DFT (LDA) gives perovskite BaTiO₃ with 1 Al_Ti and 1 Nb_Ti substitutions in 8 formula units (energetically preferred among the configurations studied, no residual stress, space group No. 8 (Cm), a ≤ b ≤ c (pseudocubic), monodomain at 0 K with strain held fixed) (remark: the same calculation in r2SCAN+rVV10 missed its lab check; seems to include a switch that may be irreversible; the cell is polar, so this may be a frozen ferroelectric's response) an ε_r along c between E = −1 and +1 MV/cm of 168, an induced polarization P_ind at E = 1 MV/cm (along c, stiffer polarity) of 6.19 μC/cm², a stored energy per unit volume at 1 MV/cm applied along c in the stiffer sense of 2.83 J/cm³, a ΔP_c at 1 MV/cm (E ∥ c, softer sense) of 23.41 μC/cm² and an energy storage density at 1 MV/cm in the softer direction along the c axis of 3.36 J/cm³.

DFT-PBEsol gives a Ruddlesden-Popper Sr₅Ti₄O₁₃ supercell (2 f.u.) in which Pb replaces 2 of the Sr atoms (lowest-energy arrangement found, stress-free relaxation, SG P1̄, a ≤ b per the ideal Ruddlesden-Popper cell, single domain at 0 K with strain fixed) (remark: the same calculation in r2SCAN+rVV10 missed its lab check) a large-signal permittivity along a over ±1 MV/cm of 183, a ΔP_a at E = 1 MV/cm of 16.14 μC/cm² and a W_st (1 MV/cm, E ∥ a) of 5.50 J/cm³.

r2SCAN+rVV10 with PBEsol's Born charges and ε∞ gives B1 SrO with 2 substitutional Ba on the Sr sublattice per 16-formula-unit supercell (one quasi-random cell, stress-free, space group Fmmm, pseudocubic axes a ≤ b ≤ c, single domain at 0 K and fixed strain) (remark: not checked against measurements) an ε_r along c between E = −1 and +1 MV/cm of 20.4, a P_ind along c (E = 1 MV/cm) of 1.72 μC/cm² and a c-axis energy storage density (ESD) at 1 MV/cm of 0.87 J/cm³.

r2SCAN+rVV10 with PBEsol's Born charges and ε∞ predicts that a coherent, periodic (001) multilayer of perovskite-phase SrTiO₃ and SrZrO₃ (2 and 2 cation planes in turn, stress-free, space group Pmc21, pseudocubic axes a ≤ b, single domain at 0 K and fixed strain) (remark: this method missed its lab check; the cell is polar, so this may be a frozen ferroelectric's response; omits the quantum motion that keeps real SrTiO3 non-polar) has a finite-field dielectric constant along the stacking direction between ±1 MV/cm of 49.4, an induced polarization perpendicular to the layers at E = 1 MV/cm of 4.29 μC/cm² and a volumetric energy density on charging to 1 MV cm⁻¹ perpendicular to the layer planes of 2.13 J/cm³.

DFT-PBEsol predicts that (La + P)-doped rutile TiO₂ (16-f.u. cell, Ti sites substituted with 1 La and 1 P) (lowest-energy configuration found, relaxed to zero stress, space group P1, ideal rutile axes with a ≤ b, single domain at 0 K and constant strain) (remark: the same calculation in r2SCAN+rVV10 missed its lab check; the rutile cell is partly reconstructed; the rutile cell can't hold a distortion that may lower it; the cell is polar, so this may be a frozen ferroelectric's response; undoped rutile TiO2 comes out much too soft) has an ε_r along c between E = −1 and +1 MV/cm of 104, an induced polarization P_ind at E = 1 MV/cm (along c, stiffer polarity) of 7.75 μC/cm², a stored energy per unit volume at 1 MV/cm applied along c in the stiffer sense of 3.73 J/cm³, a ΔP_c at 1 MV/cm (E ∥ c, softer sense) of 10.57 μC/cm² and an energy storage density at 1 MV/cm in the softer direction along the c axis of 5.66 J/cm³.

DFT-PBEsol gives perovskite BaZrO3 with 2 Al for Zr and 1 O vacancy in 8 formula units (lowest arrangement found, stress-free, space group Amm2, pseudocubic axes a ≤ b ≤ c, single domain at 0 K and fixed strain) (remark: not checked against measurements) an ε_r along c between E = −1 and +1 MV/cm of 52.2, a P_ind along c (E = 1 MV/cm) of 4.53 μC/cm² and a c-axis energy storage density (ESD) at 1 MV/cm of 2.23 J/cm³.

DFT (LDA) predicts that a coherent periodic TiO₂/ZrO₂ multilayer in the anatase structure with (001)-oriented layers (5 and 1 cation planes in turn, stress-free, space group C2221, the ideal anatase cell's axes a ≤ b, single domain at 0 K and fixed strain) (remark: the same calculation in r2SCAN+rVV10 missed its lab check; functionals disagree on whether it's polar) has a finite-field dielectric constant along the stacking direction between ±1 MV/cm of 22.3, an induced polarization perpendicular to the layers at E = 1 MV/cm of 1.88 μC/cm² and a volumetric energy density on charging to 1 MV cm⁻¹ perpendicular to the layer planes of 0.93 J/cm³.

DFT-PBEsol predicts that perovskite-type BaTiO₃ in which strontium replaces 4 of the barium atoms and hafnium replaces 4 of the titanium atoms in 8 formula units (single stress-free SQS, space group P1, pseudocubic axes a ≤ b ≤ c, single-domain response at 0 K and constant strain) (remark: the same calculation in r2SCAN+rVV10 missed its lab check; the cell is polar, so this may be a frozen ferroelectric's response) has an ε_r along b between E = −1 and +1 MV/cm of 66.2, a P_ind along b (E = 1 MV/cm, stiffer sense) of 5.45 μC/cm², an energy storage density at 1 MV/cm along b, in the stiffer direction of 2.62 J/cm³, an induced dipole moment per unit volume at 1 MV/cm along the dielectrically softer sense of b of 6.09 μC/cm² and a W_st (1 MV/cm, E ∥ b, softer sense) of 3.01 J/cm³.

DFT (LDA) gives the Ruddlesden-Popper phase Sr₅Hf₄O₁₃ (σ = 0, space group Cmc2_1, a ≤ b in the ideal RP cell, single domain, T = 0 K, clamped lattice) (remark: not checked against measurements) an ε_r along b between E = −1 and +1 MV/cm of 26.6, a P_ind along b (E = 1 MV/cm, stiffer sense) of 2.26 μC/cm², an energy storage density at 1 MV/cm along b, in the stiffer direction of 1.13 J/cm³, an induced dipole moment per unit volume at 1 MV/cm along the dielectrically softer sense of b of 2.28 μC/cm² and a W_st (1 MV/cm, E ∥ b, softer sense) of 1.14 J/cm³.